[r2SCAN+rVV10] Ba2NiCuSb2 [P-6m2]: λ at the reflectance dip = 480 nm, minimum reflectance of the dip = 24 %